Simulation summary

1. gas-phase dissociation RuCp(CO) → Ru(CO) + Cp: r2SCAN-D4//ωB97X-D3(BJ) (remark: not checked against measurements) bond dissociation energy at 0 K 3.49 eV
2. bare Si(001)-2×1 surface with one Sn atom occupying the closest equivalent top-layer position that has no bond to the site, reaction SiH3CH3(g) → SiH2CH3* + H* (dissociative adsorption) at the two atoms of one dimer (bare Si and bare Si), 2.36 nm² cell: r2SCAN+rVV10 (remark: not checked against measurements) adsorption energy before reaction (negative if bound) -0.66 eV, reaction energy (from the separated reactants to the product) -2.28 eV
3. reaction MoF5* + BH2* → MoF4* + BH2F* on Mo(110) precovered with 23.2 B per nm², 1.12 nm² cell: harmonic transition-state theory on r2SCAN+rVV10//rev-vdW-DF2 (remark: the same calculation in rev-vdW-DF2 missed its lab check on clean surfaces' barriers; a ligand has nearly left the adsorbed molecule; an adsorbed state may be short-lived; the barrier may be too low, as DFT didn't follow the whole path; only an estimate, as no saddle converged; further bonds break past the saddle) log10 of the forward rate constant in s⁻¹ (200 °C, per site at unit coverages) 4.5, log10 of the forward rate constant in s⁻¹ (300 °C, per site at unit coverages) 5.8, log10 of the forward rate constant in s⁻¹ (400 °C, per site at unit coverages) 6.7
4. bare W(110), inhibitor layer of 1-octanethiol (bound by OctSH → C8H17S* + ½ H2), 1.48 nm² cell: optB88-vdW//r2SCAN+rVV10 (remark: r2SCAN+rVV10 missed its lab check on layers' densities and losses) reaction energy per added molecule (from 0 to 0.7 per nm²) -3.04 eV, reaction energy per added molecule (from 0.7 to 1.3 per nm²) -3.19 eV, reaction energy per added molecule (from 1.3 to 2 per nm²) -3.06 eV, reaction energy per added molecule (from 2 to 2.7 per nm²) -2.67 eV, reaction energy per added molecule (from 2.7 to 3.4 per nm²) -2.81 eV, reaction energy per added molecule (from 3.4 to 4 per nm²) -3.66 eV
5. Ru(0001), with a quarter layer of O in hcp hollows (2×2), reaction Hf(NEtMe)4 → Hf(NEtMe)3* + NEtMe* (Hf(NEtMe)4 = tetrakis(ethylmethylamido)hafnium), 1.01 nm² cell: optB88-vdW//r2SCAN+rVV10 (remark: not checked against measurements) reaction energy (from the separated reactants to the adsorbed products, with the surface annealed) -2.90 eV
6. amorphous Si3N4 with 4.3 NH2 and 4.3 NH per nm², carrying the product of Ru(chd)(CO)3 → Ru(chd)(CO)2* + CO, reaction Ru(chd)(CO)2* + H2 → Ru(chd)(CO)(H2)* + CO (with the co-reactant's H-H bond parted), 1.16 nm² cell: HSE06-D3(BJ)//r2SCAN+rVV10 (remark: not checked against measurements; a lower path may exist; its edge-sharing tetrahedra may be unusually reactive; one patch of a glass that a learned potential made; the slab has a lower form) activation barrier (from the adsorbed state) 1.80 eV, transition-state energy (relative to the separated reactants) 1.62 eV
7. OH-terminated α-cristobalite SiO₂(101) bearing 4.9 single Si–OH groups per square nanometer, N atom (in C16H41HfN4; bonded to 2 C and Hf; N-C 1.46 Å, N-Hf 2.11 Å) of reacted Hf(NEt2)4 (turned into C16H41HfN4 (with H from the slab, on O)), coverage 0.61 per nm²: r2SCAN ΔSCF on r2SCAN+rVV10 geometries (remark: its lab check passed, but had no case like this; other products may be lower) core-level N 1s binding energy (from the vacuum level of the adsorbate-free surface, calibrated to one measured line) 402.02 eV
8. amorphous ternary oxide containing gallium and zinc in a mole ratio of 1 to 1, O atom (neighbours Ga at 1.82 Å (which has 3 O), Ga at 1.88 Å (4 O), Zn at 2.03 Å (3 O); 2.59 Å from the defect) at an O vacancy (charge +1; the missing O was bonded to 2 Ga and 2 Zn; nearest metals Ga at 1.9 Å, Zn at 1.9 Å, Zn at 2.5 Å, Zn at 3.0 Å and Ga at 3.1 Å): HSE06 on r2SCAN geometries (remark: not checked against measurements; a learned potential made the glass; this form is never the stable one in HSE06) isotropic ¹⁷O hyperfine coupling -92.0 MHz, principal ¹⁷O hyperfine value (smallest in size) -76.0 MHz, principal ¹⁷O hyperfine value (middle in size) -77.0 MHz, principal ¹⁷O hyperfine value (largest in size) -123 MHz